Calculations on an In atom (bonded to 5 O at 2.10 to 2.31 Å) in non-crystalline In–Ga–Zn oxide with [In]:[Ga]:[Zn] = 3:2:1 (pristine, quenched model 5) with HSE06 on r2SCAN geometries (remark: such values missed their lab check, which had only other elements; a learned potential made the glass) yield a C_Q (e²qQ/h) of ¹¹⁵In of -179 MHz. Calculations on a surface O atom (bonded to 3 Mo, and to Hf of the adsorbate; 0.1 Å above the adsorbate-free surface's top heavy atom; one of 2 alike) beside intact adsorbed Hf(NEtMe)4 on Mo(110), with half a layer of O in threefold hollows (2×1) (coverage 0.55 per nm²) with PBEsol ΔSCF on r2SCAN+rVV10 geometries (remark: its lab check passed, but had no case like this; at best metastable, as a reacted form is lower) yield an O 1s core-level binding energy (CLBE, Fermi-level reference, aligned to one measured peak) of 530.83 eV.